r²SCAN+rVV10 run on Al(110) (Fm-3m) on top of Cu3NbS4(110) (P-43m), lattice match 3 (remark: this method failed a lab check: work of separation) finished: interfacial work of separation = 0.971 J/m^2
r²SCAN+rVV10 run on Ti2AlC(0001) (P63/mmc) on top of InSb(111)A (F-43m) (remark: this method failed a lab check: work of separation) finished: interfacial work of separation = 3.09 J/m^2
r²SCAN+rVV10 with HSE06 band edges run on single-layer α-In2Se3 (octahedral In down) contacted by RuAl(110) (remark: the sheet didn't stay whole; this method failed a lab check: a barrier's change between two contacts, against spectra) finished: electron barrier height = -0.272 eV, hole barrier height = 1.81 eV
HSE06 run on Mg3Se2S in Cc finished: HSE06 Fermi surface complexity factor for electrons = 1, HSE06 electron effective mass along the lightest direction = 0.23 mₑ, maximum eigenvalue of the electron effective mass tensor at the HSE06 level = 0.23 mₑ, minimum vertical separation between the two lowest conduction bands near the CBM (HSE06) = 1.58 eV, assured Fermi surface complexity factor for electrons from HSE06 = 1, assured DOS mass md* for electrons from HSE06 = 0.23 mₑ
r²SCAN+rVV10 with HSE06 band edges run on P42/mnm TaO2(100) on P42/nmc HfO2(100) (remark: this method failed a lab check: a barrier's change between two metals on one substrate) finished: electron barrier height = 1.17 eV, hole barrier height = 5.13 eV
r²SCAN+rVV10 with HSE06 band edges run on SrWO4(101) (I41/a)/InSe(0001) (R3m) interface finished: valence band offset (film relative to the substrate) = -1.18 eV, conduction band offset (film relative to the substrate) = 3.64 eV
r²SCAN+rVV10 run on NbPd3(001) (I4/mmm) on top of Zn3P2(001) (P42/nmc) finished: minimum interfacial distance = 2.38 Å, interface dipole potential = 0.254 eV
r²SCAN+rVV10 run on SiGe(110) (F-43m) on top of YNiSb(110) (F-43m) finished: interfacial work of separation = 2.03 J/m^2, minimum interfacial distance = 2.26 Å, interface dipole potential = 1.41 eV
r²SCAN+rVV10 with HSE06 band edges run on monolayer GaS stacked on monolayer Bi2Se3 finished: conduction band offset (top layer relative to the bottom layer) = 1.87 eV
r²SCAN+rVV10 run on monolayer In2Se3-oct stacked on monolayer PtTeS finished: interfacial binding energy (Eb) = 14.9 meV/Å^2, interface spacing = 3.23 Å, interface dipole energy = -0.145 eV
r²SCAN+rVV10 run on LaCuOS(102) (P4/nmm) on top of Gd3BiO3(100) (C2/m) finished: interfacial work of separation = 1.29 J/m^2, minimum interfacial distance = 2.34 Å, interface dipole potential = -0.618 eV
r²SCAN+rVV10 with HSE06 band edges run on Ir4Si5(001) (P21/m) deposited on Cu2CdSiTe4(001) (I-42m) (remark: this method failed a lab check: a barrier's change between two metals on one substrate) finished: electron barrier height = 0.290 eV, hole barrier height = 0.850 eV
r²SCAN+rVV10 run on Pnma GeSe(100) on 6H SiC(10-10) finished: minimum interfacial distance = 1.98 Å, interface dipole potential = -0.521 eV
r²SCAN run on ordered BeSiAs0.5P1.5 in C2 finished: E_f = -0.41 eV atom⁻¹
r²SCAN+rVV10 run on Sn(100) (I41/amd) on top of HoHg(110) (Pm-3m), lattice match 2 finished: interfacial work of separation = 1.76 J/m^2, minimum interfacial distance = 2.88 Å, interfacial contact potential = 0.299 eV
r²SCAN+rVV10 run on Sb(0001) in contact with ζ-Fe2N-structured W2C(101) finished: interfacial work of separation = 1.58 J/m^2, metal–substrate work of adhesion Wa (not exceeding 2σ_metal) = 0.601 J/m^2, wetting angle = 0 deg, equilibrium interface separation deq = 2.23 Å
r²SCAN+rVV10 with HSE06 band edges run on InSb(110) (F-43m)/La2O3(110) (Ia-3) interface finished: valence band offset (film relative to the substrate) = 2.03 eV, conduction band offset (film relative to the substrate) = -2.79 eV
r²SCAN+rVV10 run on P63/mmc Mg(0001) on Cmcm TaB(010) finished: interfacial work of separation = 3.13 J/m^2, minimum interfacial distance = 2.76 Å, interfacial contact potential = -0.490 eV
r²SCAN run on Au4EuSi2 in Cmmm finished: r²SCAN adhesion energy per unit area on magnesium (0001) = 1.38 J/m^2
r²SCAN+rVV10 with HSE06 band edges run on P41212 MgAs4(101) on I-42d AgAlS2(110), fit 2 finished: valence band offset (film relative to the substrate) = 1.30 eV, conduction band offset (film relative to the substrate) = -0.487 eV
r²SCAN+rVV10 with HSE06 band edges run on R-3 ZnPtF6(01-12) on Pnma PbBr2(001) finished: valence band offset (film relative to the substrate) = -1.98 eV, conduction band offset (film relative to the substrate) = -1.22 eV
r²SCAN+rVV10 run on AlN(11-20) (P63mc) on top of AlP(110) (F-43m) finished: interfacial work of separation = 1.43 J/m^2, minimum interfacial distance = 1.85 Å, interface dipole potential = -1.02 eV
r²SCAN run on ReZr–a-HfO2 interface (remark: a learned potential made the glass; this method failed a lab check: effective work function on HfO₂) finished: EWF = 3.55 eV
r²SCAN+rVV10 run on Fm-3m Pt(111) on P63/mcm Sc5Ge3(10-10), fit 3 finished: interfacial work of separation = 4.76 J/m^2, minimum interfacial distance = 2.46 Å, interfacial contact potential = 2.68 eV